Computed values

r2SCAN on HSE06 geometries predicts that Zr-site Ge paired with O-site N in monoclinic zirconium oxide (charge 0, spin 1/2, on the O site with 3 Zr at a mean 2.09 Å, about C1 symmetry, nucleus: O with 1 Ge at 1.86 Å and 2 Zr at 2.07 to 2.18 Å, 2.73 Å from the atom with the most spin) (remark: this charge is never the stable one; in a test radical the isotropic part was over 25% off the all-electron value) has an isotropic part of the ¹⁷O hyperfine tensor of -6.49 MHz and an electron–nuclear dipolar coupling constant T for ¹⁷O (A∥ = A$_{iso}$ + 2T) of -3.54 MHz.

HSE06 hybrid DFT gives O-site S paired with a H interstitial defect in m-hafnium dioxide (charge 0, spin 1/2, on the O site with 3 Hf at a mean 2.08 Å, about C1 symmetry, nucleus: O with 3 Hf at 2.08 to 2.12 Å, 4.16 Å from the atom with the most spin) (remark: this charge is never the stable one) an isotropic part of the ¹⁷O hyperfine tensor of -14.8 MHz, an electron–nuclear dipolar coupling constant T for ¹⁷O (A∥ = A$_{iso}$ + 2T) of -4.40 MHz, an electric quadrupole interaction constant eQV_zz/h of O-17 of -1.32 MHz, a quadrupolar asymmetry parameter η$_{Q}$ of 0.74, a site spin magnetisation (Voronoi-cell integration) of 0.029 electrons and a s contribution to the site's PAW-sphere spin magnetisation of 0.002 electrons.

r2SCAN on HSE06 geometries predicts that O-site S in magnesia (MgO) (charge +3, spin 1/2, about C1 symmetry, nucleus: O with 6 Mg at 2.10 to 2.17 Å, 2.84 Å from the atom with the most spin) (remark: this charge is never the stable one; in a test radical the isotropic part was over 25% off the all-electron value) has an isotropic part of the ¹⁷O hyperfine tensor of -16.1 MHz and an electron–nuclear dipolar coupling constant T for ¹⁷O (A∥ = A$_{iso}$ + 2T) of -15.7 MHz.

PBEsol on HSE06 geometries gives O-site S paired with an O interstitial in alpha-quartz silicon dioxide (charge +1, spin 1/2, about C1 symmetry, nucleus: O with 2 Si at 1.61 to 1.62 Å, 2.98 Å from the atom with the most spin) an isotropic part of the ¹⁷O hyperfine tensor of -5.25 MHz, an electron–nuclear dipolar coupling constant T for ¹⁷O (A∥ = A$_{iso}$ + 2T) of -3.96 MHz, an electric quadrupole interaction constant eQV_zz/h of O-17 of -4.99 MHz and a site spin magnetisation (Voronoi-cell integration) of 0.025 electrons.

HSE06 hybrid DFT gives O-site F paired with Si-site P in hafnon (hafnium orthosilicate) (charge +1, spin 1/2, about Cs symmetry, nucleus: O with 1 P at 1.54 Å and 2 Hf at 2.26 Å, 1.54 Å from the atom with the most spin) (remark: this charge is never the stable one) an isotropic part of the ¹⁷O hyperfine tensor of -56.5 MHz, an electron–nuclear dipolar coupling constant T for ¹⁷O (A∥ = A$_{iso}$ + 2T) of -15.3 MHz, an electric quadrupole interaction constant eQV_zz/h of O-17 of -5.30 MHz, a quadrupolar asymmetry parameter η$_{Q}$ of 0.51, a site spin magnetisation (Voronoi-cell integration) of 0.084 electrons and a s contribution to the site's PAW-sphere spin magnetisation of 0.006 electrons.

DD-PBE0 on HSE06 geometries gives Ta on Hf's site in HfZrO4 (Pc) (polar orthorhombic phase, Hf and Zr in alternate (001) planes, charge -2, spin 1/2, about C1 symmetry, nucleus: O with 1 Hf at 2.06 Å, 2 Zr at 2.07 to 2.51 Å and 1 Ta at 2.10 Å, 2.1 Å from the atom with the most spin) (remark: this charge is never the stable one) an isotropic part of the ¹⁷O hyperfine tensor of -0.05 MHz, an electron–nuclear dipolar coupling constant T for ¹⁷O (A∥ = A$_{iso}$ + 2T) of -4.51 MHz, an electric quadrupole interaction constant eQV_zz/h of O-17 of -1.32 MHz and a site spin magnetisation (Voronoi-cell integration) of 0.052 electrons.

PBEsol on HSE06 geometries predicts that Al-site Mg paired with a H interstitial defect in θ-aluminium oxide (charge -1, spin 1/2, on the Al site with 6 O at a mean 1.93 Å, about C1 symmetry, nucleus: O with 3 Al at 1.76 to 1.82 Å, 2.52 Å from the atom with the most spin) (remark: this charge is never the stable one) has an isotropic part of the ¹⁷O hyperfine tensor of -40.1 MHz, an electron–nuclear dipolar coupling constant T for ¹⁷O (A∥ = A$_{iso}$ + 2T) of -6.87 MHz, an electric quadrupole interaction constant eQV_zz/h of O-17 of 3.30 MHz and a site spin magnetisation (Voronoi-cell integration) of 0.044 electrons.

PBEsol on HSE06 geometries gives Ga-site Au in β-gallia (C2/m, #12) (charge +1, spin 1/2, on the Ga site with 6 O at a mean 2.00 Å, about C1 symmetry, nucleus: O with 3 Ga at 1.87 to 2.05 Å and 1 Au at 2.25 Å, 2.25 Å from the atom with the most spin) an isotropic part of the ¹⁷O hyperfine tensor of -65.0 MHz, an electron–nuclear dipolar coupling constant T for ¹⁷O (A∥ = A$_{iso}$ + 2T) of -31.3 MHz, an electric quadrupole interaction constant eQV_zz/h of O-17 of -1.92 MHz and a site spin magnetisation (Voronoi-cell integration) of 0.196 electrons.